Computed values

formula  space group  experimental value  theory  B_0 [GPa]
HfMoN2  P-6m2  -  DFT-PBEsol  312
altaite (lead monotelluride)  -  bulk modulus = 39 GPa (cubic, 298 K)  DFT-PBEsol  45
CdSO4  I-4  -  DFT-PBEsol  12
ScInGaN3  P3m1  -  DFT-PBEsol  203
antifluorite dimagnesium stannide  No. 225  bulk modulus = 41 GPa  PET-OMAD-S (machine-learned potential)  45
platinum  -  bulk modulus = 277 GPa (fcc)  BLYP  199
rock salt caesium fluoride  -  bulk modulus = 23.5 GPa (NaCl structure, 298 K, adiabatic)  DFT-PBEsol  26
tetragonal B3N2P  No. 119  -  DFT-PBEsol  274